First-principles data

| Compound | Space group | Method | Result |
|---|---|---|---|
| Ba2ZnAs2 | Ibam | r²SCAN+rVV10 | main component V$_{zz}$ of the EFG tensor at Ba -4.61 ×10²¹ V/m²; barium electric field gradient (EFG) asymmetry parameter 0.78; absolute value of the nuclear quadrupole coupling constant of barium 26.3 MHz; frequency of the uppermost Ba NQR line 14.4 MHz; main component V$_{zz}$ of the EFG tensor at Zn 0.112 ×10²¹ V/m²; zinc electric field gradient (EFG) asymmetry parameter 0.75 |
| In$_{3}$RhMgCa | Pmma | DFT (r2SCAN) | main component V$_{zz}$ of the EFG tensor at Ca -2.41 ×10²¹ V/m²; calcium electric field gradient (EFG) asymmetry parameter 0.38; absolute value of the nuclear quadrupole coupling constant of calcium 2.37 MHz; frequency of the uppermost Ca NQR line 0.501 MHz; main component V$_{zz}$ of the EFG tensor at Mg -3.43 ×10²¹ V/m²; magnesium electric field gradient (EFG) asymmetry parameter 0.08 |